DFT results

With HSE06, we obtain for the point defect Ag_Hf in ordered Hf₀.₅Zr₀.₅O₂ (#7) (spin state with total moment 1 μB for defect charge 0 and 0 μB for defect charge -1) (remark: such energies were too low in their lab check) an Eem^vert (e⁻ capture, initial q = 0) of 3.10 eV and a vertical defect-to-conduction-band transition energy, initial charge -1 of 5.40 eV. With ωB97M-V with measured sublimation enthalpies, we obtain for the reaction Rh(MeCp)(chd)(g) + 12 HCOOH(g) → Rh(s) + C6H6(g) + 18 CO(g) + 21/2 H2(g) + 6 H2O(g) (chd: 1,3-cyclohexadiene) (remark: this method missed its lab check) a reaction enthalpy at 298 K of 10.70 eV. With BEEF-vdW on rev-vdW-DF2 geometries, we obtain for an ordered monolayer of the carboxylic acid C5H10O2 (R-COOH → RCOO* + ½ H2, R = butyl) on unmodified titanium (0001) (remark: this kind of calculation missed its lab check; r2SCAN+rVV10's magnetism here may be an artefact; at one density or more, a carboxylate has bent over, and binds through its carbon too; at one density or more, without spin, though the layer may be magnetic) a most favourable monolayer density in terms of energy per molecule (of 3.85, 4.49 and 5.39) of 3.85 molecules/nm². With PBEsol + harmonic transition-state theory on rescaled r2SCAN geometries and vibrations, we obtain for Cl migration by the interstitial mechanism in RhSi (Pnma) (at rest Cl takes a site of Si and pushes that atom out, in the fastest direction, along [010], under 1 bar of Cl2, as if the solution stayed dilute and no compound formed) (remark: not checked against measurements; the small cell strains the saddle, raising its energy; one hop wasn't confirmed by a DFT saddle, so a barrier may be higher) a log10 permeability in atoms/(m·s) at 100 °C of -63.3, a log10 permeability in atoms/(m·s) at 400 °C of -27.2 and a log10 permeability in atoms/(m·s) at 800 °C of -10.4. With r2SCAN on HSE06 geometries, we obtain for F on O's site next to Mg on Al's site in alpha-Al2O3 (R-3c) (charge +1, spin 1/2, about C1 symmetry, nucleus: F with 2 Al at 1.88 to 2.06 Å and 1 Mg at 1.93 Å, part of the defect, 4.11 Å from the atom with the most spin) (remark: HSE06, which gave the structure, may spread the hole too far; in a test radical the isotropic part was over 25% off the all-electron value) an isotropic ¹⁹F hyperfine coupling constant of -0.67 MHz and an anisotropic ¹⁹F hyperfine constant b (A∥ = a + 2b) of 0.77 MHz. With r2SCAN on HSE06 geometries, we obtain for W on Hf's site next to interstitial O in monoclinic HfO2 (P21/c) (charge -1, spin 1/2, about C1 symmetry, nucleus: O with 1 W at 1.96 Å and 3 Hf at 2.18 to 2.83 Å, 1.96 Å from the atom with the most spin) (remark: in a test radical the isotropic part was over 25% off the all-electron value) a Fermi contact hyperfine coupling a_iso of ¹⁷O of -4.13 MHz and an A_dip(¹⁷O) (A∥ = A_iso + 2A_dip) of -5.97 MHz. With GGA-PBEsol, we obtain for the band of the Ru-C stretch of CH bonded to two C and Ru (mixed with the skeletal bend at CH bonded to two C and Ru; one mode per cell) at the reacting site after the step Si-H* + Ru(EtCp)(dmpd) → Si-Ru(EtCp)* + Hdmpd (dmpd = 2,4-dimethylpentadienyl) on 2×1-reconstructed (100) face of silicon with one hydrogen atom chemisorbed on every dimer atom (A_cell = 1.2 nm²) (remark: the product may have lower forms) a harmonic frequency of 419 cm^-1. With HSE06 band edges on the r2SCAN+rVV10 line-up, we obtain for a wurtzite-phase ZnO(0001) film with top and bottom RhAl(110) electrodes shorted together (film thickness 8 cation planes, CsCl-structured RhAl strained in-plane to match the film, atomically sharp interfaces, single-domain state) (remark: this method missed its lab check; the electrode is strained by up to 6.0%; carriers spilled into the film in r2SCAN+rVV10, so barriers and fields reflect a pinned band edge, not the interface) a conduction-band offset from the electrode Fermi level (P away from the interface) of -0.55 eV, an n-type Schottky barrier with polarisation pointing towards the interface of 0.67 eV, a depth of the valence-band maximum below the electrode Fermi level (P away from the interface) of 3.10 eV and a p-type Schottky barrier with polarisation pointing towards the interface of 1.87 eV. Calculations on the (Cl_C–P_Si) defect complex in 4H-silicon carbide (4H polytype, charge +1, spin 1/2, on the hexagonal site of C and the hexagonal site of Si, about Cs symmetry, nucleus: Si with 3 C at 1.83 Å and 1 Cl at 2.46 Å, with the most spin) with r2SCAN on HSE06 geometries yield a N↑ − N↓ in the atom's Voronoi cell of 0.304 electrons. Calculations on the Ru-O pair (Ru on Ir's site and O off-centre on a vacant Ir site) in iridium (#225) (supercell of 108 sites, pair distance 4.30 Å, ideal sites 4.72 Å apart, 1 shared host neighbour, O with 3 neighbouring Ir) with r²SCAN yield a shortest oxygen-iridium distance of 2.00 Å and an O off-site displacement of 1.11 Å. Calculations on the reaction B-N + H2S → B-SH + H-N of one molecule with one B-N bond in amorphous sp²-bonded BN (at one 1.41 Å bond picked for a low transition state, with the attacked B bonded to 3 N, and the leaving N to 3 B at angles of 112° and 123° to the bond) with rev-vdW-DF2 on r2SCAN+rVV10 geometries (remark: the same calculation in r2SCAN+rVV10 missed its lab check on reaction energies; the glass is a bond-switching model; other bonds change too; the attacked bond doesn't fully break) yield a net reaction energy E_rxn (reference: molecule in vacuum and empty glass matrix, negative values favorable) of -0.23 eV. Calculations on adsorbed CH₂CHCC on Si–Ti-terminated C54-TiSi₂(131) (lattice constants ordered a < b < c) with rev-vdW-DF2 yield a minimum adsorbate–surface C–Ti distance of 1.98 Å, a minimum adsorbate–surface C–Si distance of 1.90 Å, a longest C–C bond in the adsorbed species of 1.45 Å and a maximum C–H bond distance in the adsorbate of 1.10 Å.